{"compound": "MoN", "space_group": "P3m1", "system": "H substituting for N, 1 in 18", "method": "r²SCAN", "a-axis length [Å]": 2.860, "lattice parameter c [Å]": 2.831, "⟨dNN⟩ (dopant site, 6-fold coordination) [Å]": 2.163, "change in cell volume per atom [%]": -0.446}
{"compound": "BiTe2", "space_group": "C2/m", "system": "substitutional S impurity at the Te site (site 3 of 4), 1 in 24", "method": "r2SCAN+D3(BJ)", "a-axis length [Å]": 18.13, "lattice constant b [Å]": 4.417, "lattice parameter c [Å]": 13.12, "mean shortest interatomic distance from the doping site [Å]": 2.431, "change in cell volume per atom [%]": -1.399}
{"compound": "NiSeO3", "space_group": "Pnma", "method": "HSE", "remark": "not the ground state", "a-axis length [Å]": 5.902, "lattice constant b [Å]": 7.543, "lattice parameter c [Å]": 4.949}
{"compound": "CsMg2Cd2As3", "space_group": "Pmmm", "system": "substitutional Ga impurity at the Cd site, 1 in 8", "method": "r²SCAN", "a-axis length [Å]": 4.424, "lattice constant b [Å]": 4.580, "lattice parameter c [Å]": 10.82, "⟨dNN⟩ (dopant site, 4-fold coordination) [Å]": 2.577, "change in cell volume per atom [%]": -0.369}
{"compound": "Cs2ZnS2", "space_group": "Ibam", "method": "r²SCAN", "a-axis length [Å]": 7.271, "lattice constant b [Å]": 13.92, "lattice parameter c [Å]": 6.389}
{"compound": "CaCu2O3", "space_group": "Pmmn", "system": "substitutional Mg impurity at the Ca site, 1 in 8", "method": "r²SCAN", "a-axis length [Å]": 4.061, "lattice constant b [Å]": 9.991, "lattice parameter c [Å]": 3.509, "⟨dNN⟩ (dopant site, 6-fold coordination) [Å]": 2.169, "change in cell volume per atom [%]": -2.394}
{"compound": "SnMoSe4", "space_group": "Cm", "method": "r2SCAN+rVV10", "a-axis length [Å]": 12.31, "lattice constant b [Å]": 3.513, "lattice parameter c [Å]": 6.564}
{"compound": "IrIn6Se2S", "space_group": "P1", "method": "GGA-PBEsol", "a-axis length [Å]": 6.485, "lattice constant b [Å]": 6.721, "lattice parameter c [Å]": 7.654}
{"compound": "CoAl6Si2", "space_group": "P-62m", "method": "r²SCAN", "a-axis length [Å]": 6.545, "lattice parameter c [Å]": 3.667}
{"compound": "TaPt", "space_group": "P4/nmm", "method": "r²SCAN", "a-axis length [Å]": 3.344, "lattice parameter c [Å]": 5.975}
{"compound": "hexagonal WO3", "space_group": "P63/mcm", "system": "substitutional Cl impurity at the O site (next to 1 W), 1 in 18", "method": "r²SCAN", "a-axis length [Å]": 7.450, "lattice parameter c [Å]": 7.509, "mean shortest interatomic distance from the doping site [Å]": 2.454, "change in cell volume per atom [%]": 4.043}
{"compound": "Nb3In", "space_group": "Pm-3n", "system": "substitutional Zr impurity at the Nb site, 1 in 24", "method": "r²SCAN", "a-axis length [Å]": 5.323, "⟨dNN⟩ (dopant site, 14-fold coordination) [Å]": 3.127, "change in cell volume per atom [%]": 0.914}
{"compound": "TiS2", "space_group": "I41/amd", "method": "r²SCAN", "a-axis length [Å]": 6.947, "lattice parameter c [Å]": 9.783}
{"compound": "PbSnSe2", "space_group": "P21/m", "method": "r2SCAN+rVV10", "a-axis length [Å]": 6.300, "lattice constant b [Å]": 4.317, "lattice parameter c [Å]": 8.562, "crystal density [g/cm^3]": 7.300, "average nearest-neighbor distance [Å]": 2.760, "avg. distance from Se to its 5 NNs [Å]": 2.990}
{"compound": "Hf3Ni7", "space_group": "P-1", "system": "substitutional Ti impurity at the Hf site (12-fold site), 8.33% Ti", "method": "r²SCAN", "a-axis length [Å]": 6.431, "lattice constant b [Å]": 6.497, "lattice parameter c [Å]": 7.575, "⟨dNN⟩ (dopant site, 12-fold coordination) [Å]": 2.650, "change in cell volume per atom [%]": -0.844}
{"compound": "Pt3In4", "space_group": "R-3m", "method": "r²SCAN", "a-axis length [Å]": 4.214, "lattice parameter c [Å]": 28.79}